Computed values

With r2SCAN, we obtain for a Ga interstitial in orthorhombic Ti2GeSi3 (Pmmn) (remark: with one Si atom pushed out of its site, with the framework broken) a binding energy for single-Ga insertion of -4.07 eV.
With r2SCAN, we obtain for a Ga interstitial in orthorhombic In2Mo3O12 a binding energy for single-Ga insertion of -1.28 eV, a V(host + one Ga atom) − V(host) of -6.3 Å3 and a net cell magnetic moment change ΔM for one added Ga atom of 1 μB.